Simulation summary

ZrSiO4 (I41/amd), F on O's site next to Y on Zr's site, charge +1, spin 1/2, about C1 symmetry, nucleus: Zr with 8 O at 2.07 to 2.31 Å, 2.2 Å from the atom with the most spin
functional: DD-PBE0 on HSE06 geometries
remark: the isotropic part lacks core polarization
b(⁹¹Zr) (axial hf coupling, A∥ = a + 2b): 0.62 MHz

O vacancy with added NH near the interface of SiO2 on Si0.5Ge0.5(001) strained to Si, d_int = 0.3 Å (in Si0.5Ge0.5, from interface #1)
functional: HISS
remark: one site in one model; a metastable level in HSE06; the passivant doesn't stay bonded at the defect; its rebonding leaves an atom further out short of a bond; the same calculation in HSE06 missed its lab check
trap energy ET − EV for the -1/-2 transition, with respect to the Si0.5Ge0.5 valence band: 0.94 eV

interfacial Mo at coincident Rh(111)/TiN(001), interfacial solute density of one atom per 1.00 nm², 16:11 surface cells in coincidence at 4.3°, TiN side strained by 2.4% and -0.8%
functional: r2SCAN meta-GGA
remark: not checked against measurements; an idealized interface, with no sites tried inside the TiN; the host has moments that may be an artifact
E_seg^FS, solute from a bulk substitutional site in Rh to the TiN fracture surface (negative = binding): 5.11 eV

CuAu-type InGaAs2, Zn_Ga-Si_In, chemically ordered alloy, most stable configuration at every charge state
functional: DD-r2SCAN
remark: not checked against measurements
lowest eigenvalue of the elastic dipole tensor in charge state 0 (positive for lattice expansion): -7.7 eV
intermediate principal elastic dipole component, charge 0 (sign convention: positive = expansive): -6.1 eV
P1 in the 0 charge state (elastic dipole principal values ordered P1 ≥ P2 ≥ P3, positive for dilatation of the crystal): -5.7 eV

amorphous oxide of In and Zn in the atomic ratio 5:1, O atom (bonded to 4 In; 2.62 Å from the defect) at interstitial H (charge -1; as H on metal; nearest metals In at 1.9 Å, In at 1.9 Å, In at 3.1 Å, In at 3.3 Å and Zn at 3.4 Å)
functional: LAK on r2SCAN geometries
remark: such values missed their lab check; a learned potential made the glass; usually not the lowest form at this charge
oxygen-17 quadrupolar coupling C_Q: -1.85 MHz

SrTiO3 in the perovskite structure with 2 Ba and 2 Zr substituting for Sr and Ti, respectively, per 8 f.u., one SQS supercell, zero stress, Cc symmetry, apc ≤ bpc ≤ cpc
functional: PBEsol on r2SCAN+rVV10 geometries
remark: not checked against measurements
mean Born dynamical charge of barium in the a direction: 2.70 e
bb component of the Born effective charge tensor averaged over Ba sites: 2.70 e
mean Z*cc(Ba): 2.76 e
mean Born dynamical charge of strontium in the a direction: 2.57 e
bb component of the Born effective charge tensor averaged over Sr sites: 2.57 e
mean Z*cc(Sr): 2.55 e

sapphire (aluminium oxide), F_O-F_O, charge +1, spin 1/2, about C2 symmetry, nucleus: F with 2 Al at 1.80 to 1.86 Å, part of the defect, 2.38 Å from the atom with the most spin, mean of 2 alike
functional: PBEsol on HSE06 geometries
remark: this charge is never the stable one; in a test radical the isotropic part was over 25% off the all-electron value
isotropic ¹⁹F hyperfine coupling constant: 1399 MHz
anisotropic ¹⁹F hyperfine constant b (A∥ = a + 2b): 96.1 MHz

non-polar orthorhombic Hf0.75Zr0.25O2 (space group Pbcn) doped with 3.12 cat.% Ge, stress-free, Hf23Zr8GeO64 SQS supercell, one configuration
functional: r2SCAN+rVV10
cell volume normalised by the number of cation sites: 36.22 Å^3

amorphous oxide of In and Ga in the atomic ratio 1:5, O atom (neighbours Ga at 1.85 Å (which has 5 O), Ga at 1.87 Å (5 O), Ga at 1.88 Å (3 O); 5.05 Å from the defect) at an O vacancy holding one H (charge 0; as H on metal; the missing O was bonded to 3 Ga; nearest metals Ga at 2.1 Å, Ga at 2.3 Å, Ga at 2.5 Å, Ga at 3.2 Å and In at 3.4 Å)
functional: LAK on r2SCAN geometries
remark: a learned potential made the glass; this form is never the stable one in HSE06
s-projected atomic spin population (PAW sphere): 0.003 electrons
atomic p spin population (PAW sphere): 0.052 electrons

N2 on the (100) surface of iridium
functional: rev-vdW-DF2
shortest N–Ir bond length between adsorbate and surface: 1.94 Å
intramolecular N–N bond length of the adsorbed species: 1.12 Å

monoclinic HfO2(001) film on an amorphous SiO2 substrate, Hf atom (bonded to 7 O at 2.02 to 2.31 Å; 6.5 Å from the defect's centre; 4.1 Å into the monoclinic HfO2 from the interface) at interstitial H (charge +1; 0.2 Å into the monoclinic HfO2 from the interface) in a stack
functional: PBEsol ΔSCF on HSE06 geometries
remark: atoms' shifts narrowly missed their lab check; one small model of the interface; the frozen core made Hf's shifts 21% too large in test molecules
defect-induced shift in the Hf 4f binding energy of the same atom: 0.18 eV
initial-state component of the Hf 4f CLS vs. the same atom in the defect-free cell: 0.19 eV
final-state term of ΔEB(Hf 4f) relative to the same atom in the defect-free model: -0.01 eV

LiF(100), ligand transfer F* + GaCl3 → Cl* + GaFCl2, which hands Cl to a top Li atom (originally bonded to 5 F), lateral cell area of 1.18 nm²
functional: ωB97M-V//r2SCAN+rVV10
remark: r2SCAN+rVV10 missed its lab check on barriers; no saddle was found; the product has a lower form
intrinsic barrier from the adsorbed state: 3.56 eV

Si-O bond breaking by HF2⁻(aq) in SiO2 modeled as a Si(OH)2F-OSiH3 cluster, 2 additional explicit water molecules, 1 M etchant, associative mechanism
functional: DLPNO-CCSD(T)/CBS//B3LYP-D4 plus ωB97M-V/SMD solvation
remark: this method missed its lab check; the change with temperature is unreliable; rough, as its top isn't a saddle
log₁₀(k_TST/s⁻¹) per bond (80 °C, [etchant] = 1 M): 6.5

zinc-blende cadmium(II) telluride (F-43m, cubic), Si_i defect
functional: DD-RSH-CAM
remark: a charge may not be stable; a lower state may be missing; the guest may have taken a host atom's site; spin-orbit coupling matters here, and is left out; this method missed its lab check
charge-state transition level (2+/4+) referenced to the VBM: 0.24 eV
charge-state transition level (2+/4+) under the CBM: 1.73 eV

clean RuO2(110), ordered monolayer of the phosphonic acid C8H19O3P (R-PO(OH)2 → RPO3H* + H*, R = octyl, H* on a surface anion), packing density 5.1 molecules/nm², 2 per supercell
functional: r2SCAN+rVV10 on rev-vdW-DF2 geometries
remark: this kind of calculation missed its lab check; r2SCAN+rVV10's magnetism here may be an artefact; such changes were mostly too negative; not every molecule is bonded to the surface; protons moved, so the layer isn't quite the equation's product; without spin, though the layer may be magnetic
work function shift relative to the uncoated surface: -0.56 eV

wurtzite aluminium nitride, Zn_Al-Ge_Al, minimum-energy configuration at every charge state
functional: HSE06 hybrid DFT
remark: not checked against measurements
lowest eigenvalue of the elastic dipole tensor in charge state 0 (positive for lattice expansion): 4.9 eV
intermediate principal elastic dipole component, charge 0 (sign convention: positive = expansive): 5.4 eV
P1 in the 0 charge state (elastic dipole principal values ordered P1 ≥ P2 ≥ P3, positive for dilatation of the crystal): 6.4 eV

4H-carborundum (P63mc, hexagonal), vanadium incorporated on the Si sublattice complexed with Cl incorporated on the C sublattice, 4H polytype, charge +2, spin 1, on the quasi-cubic site of C and the quasi-cubic site of Si, about C3v symmetry, nucleus: V with 4 C at 1.98 to 2.41 Å and 1 Cl at 2.35 Å, part of the defect and with the most spin
functional: HSE06 hybrid DFT
remark: transition-metal guests' couplings missed their lab check; the orbital term is left out, and may be large
⁵¹V HFC tensor eigenvalue with the smallest absolute value: -20.4 MHz
middle ⁵¹V HFC tensor eigenvalue (sorted by absolute value): -144 MHz
strongest principal component of the vanadium-51 hyperfine coupling: -144 MHz
core part of the ⁵¹V Fermi-contact hyperfine constant AFC: -221 MHz

α-quartz GeO2 (P3121), Al on Ge's site next to Al on Ge's site, charge -1, spin 1/2, about C1 symmetry, nucleus: Ge with 4 O at 1.70 to 1.75 Å, 4.35 Å from the atom with the most spin
functional: HSE06 hybrid DFT
remark: the isotropic part lacks core polarization
isotropic ⁷³Ge hyperfine constant: 0.57 MHz
⁷³Ge axial hyperfine parameter b (defined by A∥ = a + 2b): -0.04 MHz

amorphous In-Ga-Zn-O (In:Ga:Zn = 3:2:1), metal with a share of the trapped electrons at interstitial H (charge -1; with two electrons trapped on metals)
functional: HSE06 ΔSCF on r2SCAN geometries
remark: not checked against measurements; a learned potential made the glass; most sites may ionize in a larger cell; some sites aren't minima in HSE06; some sites include a lasting rearrangement of the glass; most sites are probably less stable than at charge +1
1σ scatter in ΔEB(Ga 2p) over 5 sites where the atom is Ga: 0.45 eV

dinickel silicide (Ni2Si) (Pnma, orthorhombic), one Cl atom captured by the Si monovacancy, Cl in 9-fold Ni coordination
functional: r2SCAN+rVV10 on rescaled r2SCAN geometries
remark: not checked against measurements; the small cell strains the interstitial, raising its energy
Eb of interstitial Cl to the vacancy (no ZPE, Eb > 0 for attraction): 4.47 eV
energy released when the vacancy captures an interstitial Cl atom (positive if exothermic, with r²SCAN zero-point correction): 4.49 eV

diamond cubic elemental silicon (Fd-3m, cubic), Pt_Si-B_Si, minimum-energy configuration at every charge state
functional: HSE06 hybrid DFT
charge-state transition level (-/0) referenced to the VBM: 0.72 eV
pressure dependence of the (0/-1) level above EV, d(ET − EV)/dP: -9 meV/GPa
rate of change with pressure of EC − ET for the (0/-1) level: -9 meV/GPa

fluorinated monoclinic HfO2(-111), with 18.3 F per nm², ligand transfer F* + In(CH3)3 → CH3* + InF(CH3)2, which hands CH3 to a top Hf atom (originally bonded to 5 F and 3 O), 1.31 nm² cell
functional: RPBE//r2SCAN+rVV10
remark: r2SCAN+rVV10 missed its lab check on barriers; a barrierless path may exist; a lower path may exist; the starting site has a lower form; the surface is metastable, as it has a lower form
intrinsic barrier from the adsorbed state: 0.77 eV
ΔETS (relative to the separated reactants): 1.07 eV
backward barrier from the adsorbed product state: 1.60 eV

TiO2 (anatase, (101) surface, no adsorbates), ordered monolayer of the carboxylic acid C7H5F9O2 (R-COOH → RCOO* + H*, R = 1H,1H,2H,2H-perfluorohexyl, H* on a surface anion), packing density 2.07 molecules/nm², 2 per supercell
functional: optB88-vdW on rev-vdW-DF2 geometries
remark: this kind of calculation missed its lab check; such changes were mostly too negative
work function shift relative to the uncoated surface, from the vacuum potential step in the absence of band bending: -0.45 eV

acetylacetone (enol) adsorbed on fluorinated wurtzite ZnO(0001), with 5.6 bridging F per nm², associative (non-dissociative) adsorption at 0.92 nm⁻²
functional: RPBE-D3//r2SCAN+rVV10
remark: not checked against measurements; the slab has an unscreened polarization field; a bond of the surface opens
adsorbate binding energy Eb (more negative = stronger binding): -1.49 eV

CH3C(CH2)NH2* → CH2C(CH2)NH2* + H* on Al/Cu-terminated η2-CuAl(001) (axes b < c < a)
functional: RPBE//rev-vdW-DF2
remark: not checked against measurements
energy change of the surface reaction, each species adsorbed on its own: 0.22 eV

dissociation of Rh(acac)(CO)2* into Rh(CO)2* and acac* on Rh(111) holding 15.9 Zn adatoms per nm², 1.57 nm² cell, acac: acetylacetonate
functional: optB88-vdW//rev-vdW-DF2
remark: the same calculation in rev-vdW-DF2 missed its lab check on clean surfaces' barriers; the saddle is mainly another motion than the bond's breaking; it binds differently on the clean surface
transition-state energy relative to that on the clean surface, both referenced to the gas phase: 1.45 eV

Sr-doped polar orthorhombic Hf0.5Zr0.5O2 (Pca2₁) with Sr on 6.25% of cation sites and charge-compensating vacancies on 3.12% of O sites, (001)-oriented film at +2% biaxial strain, single Hf15Zr15Sr2O62 special quasirandom structure, lowest unconstrained polarization-switching path found for 32 formula units
functional: r2SCAN+rVV10
volume per cation site (TS): 35.06 Å^3
calculated band gap Eg (at the transition state): 4.2 eV

zinc-blende CdS (F-43m), interstitial Fe
functional: r2SCAN with HSE06 band edges
remark: a lower state may be missing
ZPL position for hole capture by a center of charge +1: 1.49 eV
relaxation energy for hole capture in charge state +1: 0.84 eV
average vibrational quantum for hole capture by a center of charge +1: 18 meV
lower bound on the Huang–Rhys factor S for hole capture in charge state +1: 46.8
classical nonradiative hole-trapping barrier (defect charge +1 before capture): 0.13 eV
emission linewidth at 300 K for hole capture by the +1 charge state: 0.50 eV

amorphous In-Ga-Zn-O (In:Ga:Zn = 1:3:2), metal atom (of those within 4 Å) whose 1s level changes most at interstitial H (charge +1)
functional: LAK on r2SCAN geometries
remark: such values missed their lab check, which had only other elements; a learned potential made the glass; some sites include a lasting rearrangement of the glass
mean magnitude of the ¹¹⁵In quadrupolar coupling constant C_Q over 5 sites where that atom is In: 218 MHz
unsigned quadrupolar coupling C_Q of the ¹¹⁵In nucleus, lowest value among 5 sites where the species is In: 112 MHz
upper end of the range of ¹¹⁵In C_Q magnitudes at 5 indium sites: 290 MHz
site-to-site variation in the absolute ¹¹⁵In quadrupole coupling constant C_Q (1σ, 5 indium sites): 77 MHz

hydrogenated a-SiCN containing 21 atom % H (Si46N32C26H28 supercell), reaction Si-N + H2 → Si-H + H-N of one molecule with one Si-N bond, for one typical Si–N bond of length 1.81 Å, Si bound to 3 N and 1 C, departing N bound to 3 Si, Si–N–Si angles of 113° and 121° to this bond
functional: r2SCAN+rVV10
remark: this method missed its lab check on reaction energies; the glass is a bond-switching model; other bonds change too; this glass's gap and easiest reactions may be those of defects
change in Gibbs free energy on reaction at 1 bar per gaseous species and 25 °C: 1.66 eV
change in Gibbs free energy on reaction at 1 bar per gaseous species and 400 °C: 2.16 eV
change in Gibbs free energy on reaction at 1 bar per gaseous species and 900 °C: 2.86 eV

the reaction SiHCl3* → SiHCl2* + Cl* on Si-terminated tetragonal WSi2(112) precovered with 6.4 Br per nm², 1.24 nm² cell
functional: harmonic transition-state theory on rev-vdW-DF2
remark: this method missed its lab check on clean surfaces' barriers; the surface itself rearranges; the layer rearranges into a higher form than its reference, and a lower one may exist; the layer has a lower arrangement that the search missed; the barrier may be too high, as the path starts above the reactants' lowest state
base-10 logarithm of the per-site reverse rate constant in s⁻¹ at 300 °C and unit coverages: -1.9

amorphous oxide of In and Ga in the atomic ratio 2:1, O atom (bonded to 3 In and 1 Ga; 3.12 Å from the defect) at interstitial H (charge +1; as a hydroxyl; nearest metals In at 2.3 Å, Ga at 2.4 Å, Ga at 2.7 Å, In at 3.0 Å and In at 3.2 Å)
functional: HSE06 on r2SCAN geometries
remark: such values missed their lab check; a learned potential made the glass; the sign means little, as η is near 1
oxygen-17 quadrupolar coupling C_Q: 2.33 MHz